First-principles data

crystal	symmetry	system	functional	remark	computed bandgap energy [eV]	measured
HfZr2Rh3	-	(001) film, about 15 Å thick (on the ordered crystal's own axes), with Co for the outermost Rh	HSE06 hybrid DFT	-	0.00	-
Ca2SnTe3	P-3m1	(11-20) surface, 13.4 Å film	HSE06 hybrid DFT	-	1.70	-
Ba₂HfO₈Pb₄	I4/mmm	-	HLE17	-	1.85	-
Y2TeS	R3m	(11-20) surface, 9.9 Å film	HSE06 hybrid DFT	-	0.00	-
Al₅Co	P3̄m1	(101̄0) surface, film thickness 9.7 Å	HSE06 hybrid DFT	-	0.00	-
IrLaSn	P6̄2m	-	HSE06 hybrid DFT	-	0.00	-
Co₄Ge₆Hf	I4̄2m	(001) surface, film thickness 12.8 Å	HISS	-	0.00	-
GaIrY	Pnma	-	SCAN+rVV10	-	0.00	-
Pd₈Te	-	(110)-oriented slab, approx. thickness 12 Å, Pt instead of the outermost Pd	HISS	-	0.00	-
AgBrCl	Cm	-	HISS	-	0.00	-
Hf₃NSi	-	(110)-oriented slab, with a thickness of about 10 Å, orientation given in the ordered crystal's own axes	vdW-DF2	-	0.00	-
AsTeY₂	C2/m	-	DFT (PBEsol)	-	0.00	-
BaCd	Pm-3m	-	r2SCAN-L	-	0.00	-
CoTa₈	I4/mmm	(110) surface, film thickness 20.3 Å	HISS	-	0.00	-
AlCu₃Ni₄	I4/mmm	-	HSE06 hybrid DFT	-	0.00	-
AgAuBi₂Cs₄	C2/m	-	r2SCAN meta-GGA	-	1.17	-
CuGaGe	F-43m	(110) surface, 8.2 Å film	r2SCAN+SOC	-	0.00	-
TaNbWMo	P4mm	(110) surface, 11.3 Å film	DFT-LDA	-	0.00	-
rutile vanadium dioxide	-	(110) surface, film thickness 12.8 Å	DFT-LDA	-	0.00	bulk VO2 (monoclinic M): band gap = 0.7 eV (approximate, insulating low-temperature phase)
Fe₄Mn₃	C2/m	-	HSE06 hybrid DFT	-	0.00	-
AgLa₂Sn₂	P4/mbm	(100) surface, film thickness 15.2 Å	HSE06 hybrid DFT	-	0.00	-
InLaOSe₂	P4/nmm	-	HSEsol	-	1.81	-
AsLa₂Sb	P4/mmm	(110) surface, film thickness 9.4 Å	HISS+SOC	doubtful: the gap is so narrow that the bands may be crossed or inverted	0.06	-
GdIn₃Yb₂	P3̄m1	-	mBEEF	4f levels left out	0.00	-
NpPd2Ge2	I4/mmm	(100) surface, 4.1 Å film	HSE06 hybrid DFT	-	0.00	-
AgPd₂V	P4/mmm	-	OFR2	-	0.00	-
RuCoGa2	Fm-3m	(110) surface, 10.3 Å film	r2SCAN+rVV10	-	0.00	-
Sr4Mg3Zn2	C2/m	(110) surface, 12.8 Å film	HSE06 hybrid DFT	-	0.00	-
In₂LaMgZn	I4̄m2	(100) surface, film thickness 4.5 Å	HSE06 hybrid DFT	-	0.00	-
Al₄BaPt₄	I4/m	(100) surface, film thickness 8.7 Å	r2SCAN meta-GGA	-	0.00	-
GeNiO₃	R3̄	(0001) surface, film thickness 18.2 Å	HISS	-	5.39	-
Al₃As₃In₂P₂	Imm2	-	HSE06 hybrid DFT	-	1.82	-